DFT results

| Compound | Case | Method | Remark | Result |
|---|---|---|---|---|
| bare (001) surface of monoclinic HfO2 | C atom (bonded to 3 H and Ga, and to Hf of the surface) of intact adsorbed GaMe3, θ = 0.95 nm⁻² | r2SCAN ΔSCF on r2SCAN+rVV10 geometries | not checked against measurements; the surface is metastable, as it has a lower form | C 1s core-level shift (CLS) referenced to C with 3 H and one Ga as bonded neighbors in the free TMGa molecule -0.61 eV; carbon 1s initial-state core-level shift relative to C bonded to 3 H and Ga in gaseous GaMe3 0.93 eV; ΔEFS(C 1s) vs. C(3 H, Ga) in GaMe3(g) -1.54 eV |
| α-quartz SiO2(0001) with a geminal silanol surface concentration of 9.7 × 10¹⁴ cm⁻² | C atom (in C4H12N, which has no bond to the surface; bonded to 2 H, N and C; one of 2 alike) of reacted HNEt2 (turned into C4H12N (with H from the slab, with no bond to the surface)), θ = 0.70 nm⁻² | HSE06 ΔSCF on r2SCAN+rVV10 geometries | not checked against measurements; other products may be lower | core-level C 1s binding-energy shift (relative to C bonded to 2 H, N and C in gaseous HNEt2) 1.23 eV |
| Ge(100)-p(2×2) (clean, buckled dimers) | C atom (in C8H24N4Ta; bonded to 3 H and N; one of 8 alike) of the adsorbed product of the step Ta(NMe2)5 → Ta(NMe2)4* + NMe2*, θ = 0.78 nm⁻² | PBEsol ΔSCF on r2SCAN+rVV10 geometries | not checked against measurements; the product may have lower forms | C 1s binding energy shift with respect to C bonded to 3 H and N in gaseous pentakis(dimethylamido)tantalum 0.01 eV |
| bare (110)-oriented tungsten surface | C atom (bonded to 3 H and C) of intact adsorbed RuCpEt(CO)2, θ = 0.88 nm⁻² | PBEsol ΔSCF on r2SCAN+rVV10 geometries | not checked against measurements | core-level C 1s binding-energy shift (relative to C bonded to 3 H and C in gaseous RuCpEt(CO)2, after adding the adsorbate-free surface's work function) -0.69 eV |
| (0001)-oriented hexagonal La2O3 with a hydroxylated surface carrying 10.0 OH sites per nm² | C atom (bonded to H and 2 O, and to O of the surface) of intact adsorbed HCOOH, θ = 0.83 nm⁻² | HSE06 ΔSCF on r2SCAN+rVV10 geometries | not checked against measurements; one of several forms of this termination; the surface is metastable, as it has a lower form; at best metastable, as a reacted form is lower; a bond of the surface opens; a little less sure, as it converged slowly | C 1s BE relative to that of C coordinated to H and 2 O in HCOOH vapor -3.03 eV |
| bare (0001)-oriented ruthenium surface | C atom (bonded to 2 H and 2 C; one of 2 alike) of intact adsorbed BuOH, θ = 0.99 nm⁻² | RPBE ΔSCF on r2SCAN+rVV10 geometries | not checked against measurements | core-level C 1s binding-energy shift (relative to C bonded to 2 H and 2 C in gaseous BuOH, a mean over 2 such atoms, after adding the adsorbate-free surface's work function) -0.92 eV |
| clean AlN(10-10) surface | C atom (in C8H24N4Ta; bonded to 3 H and N; C-N 1.46 Å; one of 2 alike) of reacted Ta(NMe2)5 (split into C8H24N4Ta (on Al and N) and C2H6N (on Al)), θ = 0.59 nm⁻² | PBEsol ΔSCF on r2SCAN+rVV10 geometries | not checked against measurements; other products may be lower | C 1s binding energy shift with respect to C bonded to 3 H and N in gaseous pentakis(dimethylamido)tantalum 1.40 eV |
| hydroxylated (0001) surface of α-Al2O3 with a bridging OH density of 15.3 nm⁻² | C atom (in a molecule with no bond to the surface; bonded to 3 H and O) of intact adsorbed Hf(MeCp)2Me(OMe), θ = 0.73 nm⁻² | HSE06 ΔSCF on r2SCAN+rVV10 geometries | not checked against measurements | core-level C 1s binding-energy shift (relative to C bonded to 3 H and O in gaseous Hf(MeCp)2Me(OMe)) -1.13 eV |
| Si(100)-(2×1):Cl with Cl–Si–Si–Cl dimers | C atom (in C4H12O4Ti; bonded to 3 H and O; one of 4 alike) of reacted Ti(OMe)4 (turned into C4H12ClO4Ti (with Cl from the slab, on Si)), θ = 0.85 nm⁻² | HSE06 ΔSCF on r2SCAN+rVV10 geometries | not checked against measurements; other products may be lower | core-level C 1s binding-energy shift (relative to C bonded to 3 H and O in gaseous Ti(OMe)4) -0.12 eV |
| clean β-Si3N4(0001) surface | C atom (bonded to 2 H and C, and to Si of the surface) of intact adsorbed C2H4, θ = 0.67 nm⁻² | PBEsol ΔSCF on r2SCAN+rVV10 geometries | not checked against measurements; the surface is metastable, as it has a lower form | C 1s core-level shift (CLS) from the line of C with bonds to 2 H and to C in gas-phase C2H4 -1.43 eV |
| bare (111)-oriented palladium surface | C atom (in C2H5; bonded to 3 H and C; one of 2 alike) of reacted GaEt3 (split into C2H5Ga (on Pd) and 2 × C2H5 (on Pd)), θ = 0.95 nm⁻² | r2SCAN ΔSCF on r2SCAN+rVV10 geometries | not checked against measurements; other products may be lower | ΔBE (C 1s, adsorbate-free surface WF added) vs. C bonded to 3 H and C in TEGa gas -1.07 eV; initial-state part of the C 1s shift (relative to C bonded to 3 H and C in gaseous GaEt3, after adding the adsorbate-free surface's work function) 1.31 eV; final-state (screening) part of the C 1s shift (relative to C bonded to 3 H and C in gaseous GaEt3, after adding the adsorbate-free surface's work function) -2.38 eV |
| gaseous fluorotrimethylsilane (SiMe3F) | C atom (bonded to 3 H and Si; one of 3 alike), isolated-molecule calculation | all-electron r2SCAN ΔSCF on r2SCAN+rVV10 geometries | - | ΔBE(C 1s) vs. gas-phase CH4 (reference C bonded to 4 H) -0.73 eV |
| bare Cu(111) | C atom (in C8H8O2Ru; bonded to H, 2 C and Ru; one of 4 alike) of reacted tricarbonyl(1,3-cyclohexadiene)ruthenium (split into C8H8O2Ru (on Cu) and CO (on Cu)), coverage 1.14 per nm² | RPBE ΔSCF on r2SCAN+rVV10 geometries | not checked against measurements; other products may be lower | core-level C 1s binding-energy shift (relative to C bonded to H, 2 C and Ru in gaseous Ru(chd)(CO)3, a mean over 4 such atoms, after adding the adsorbate-free surface's work function) -1.87 eV |
| bare Mo(110) | C atom (bonded to 3 H and Pt, and to Mo of the surface; one of 2 alike) of intact adsorbed Pt(MeCp)Me3, coverage 0.89 per nm² | RPBE ΔSCF on r2SCAN+rVV10 geometries | not checked against measurements; partly dissociated, with a bond stretched by over 18% | C 1s BE shift (adsorbate-free surface WF added, ref. C bonded to 3 H and Pt in MeCpPtMe3 gas) -0.78 eV |
| NiSi(010) (clean surface, Pnma indexing, b = shortest axis) | C atom (bonded to H, O and 2 C; one of 4 alike) of intact adsorbed Ti(OiPr)4, θ = 0.44 nm⁻² | RPBE ΔSCF on r2SCAN+rVV10 geometries | not checked against measurements; the thin slab distorts; the surface is metastable, as it has a lower form; partly dissociated, with a bond stretched by over 18% | core-level C 1s binding-energy shift (relative to C bonded to H, O and 2 C in gaseous Ti(OiPr)4, after adding the adsorbate-free surface's work function) -0.47 eV |
| cubic diamond (C) | N_C-Be_C pair, charge -1, atom: C with 3 C at 1.51 Å and 1 Be at 1.64 Å, 1.6 Å from the defect | HSE06 ΔSCF on r2SCAN geometries | such values missed their lab check; one k-point can split like atoms by about 0.3 eV | C 1s core-level shift relative to the perfect crystal -3.41 eV |